Task: estimate the HSE06 result for an Au interstitial in wurtzite GaN (charge +2, spin 1/2, about Cs symmetry, nucleus: Ga with 4 N at 1.94 to 1.96 Å, 3.24 Å from the atom with the most spin).
Answer: quadrupole coupling eQVzz/h of ⁶⁹Ga 2.83 MHz, field-gradient asymmetry η 0.48, net spin on the atom (in its Voronoi cell) -0.001 electrons and net p spin on the atom (in its PAW sphere) -0.001 electrons